## Ru5Pt4 [I4/mmm]
PET-OMAD-S (machine-learned potential) results
modulus of rigidity (Hill average): 161.8 GPa
E_VRH: 410.4 GPa
single-crystal elastic constant C11: 516.4 GPa
single-crystal elastic constant C12: 172.3 GPa
single-crystal elastic constant C13: 197.7 GPa
single-crystal elastic constant C33: 486.2 GPa

## Ba3CaLa2N4 [Pm]
rev-vdW-DF2 results
near-Fermi-level density of states (DOS, window half-width ≈ 0.4 eV): 0.324 states/eV per atom
enthalpy of mixing ΔH_mix from the R-3m end members Ca2LaN2 and Ba2LaN2: 7.980 meV/atom